Task: estimate the HSE result for the (10-10) MnPtF6 surface in R-3 (7.6 Å film) (remark: not the ground state).
Answer: magnetization M 0.53 μB per atom

Task: estimate the BEEF-vdW result for the (001) Ca2MnN3 surface in P-1 (17.3 Å film) (remark: doubtful).
Answer: work function Φ 3.25 eV

Q: What does WC give for the (001) SrH4N2 surface in I41/amd (13.6 Å film)?
A: The calculated lowest direct bandgap is 2.068 eV.

Q: What does GGA-PBEsol give for the (11-20) surface of LaAuZnAs2 in P3m1 (6.5 Å film)?
A: The ionization energy is 3.99 eV.

Q: What does PBEsol+DMFT give for a neutral vacant Tl site (Va_Tl) in TlPdF3 in Pm-3m (40-atom cell)?
A: The largest paramagnetic-state d-shell local moment at long times is 1.660 μ_B and the largest instantaneous d-electron local moment is 1.777 μ_B.

Q: What does vdW-DF-C09 give for IrCo2Ga in F-43m?
A: The DOS near EF (about ±0.4 eV) is 1.139 states/eV per atom, the spin polarization P close to the Fermi level is -65.30 % and the highest spin magnetic moment among all atomic sites is 1.666 μ_B.

Q: What does r²SCAN give for FeAsO4 in Pmn21 (remark: not the ground state; doubtful)?
A: The hole effective mass mh* harmonically averaged over directions is 1.376 m₀.

Task: estimate the mBEEF result for the (010) Rb4Au2O surface in C2/m (10.8 Å film) (remark: doubtful: it includes the strain energy of another functional's geometry).
Answer: specific surface energy 0.21 J/m^2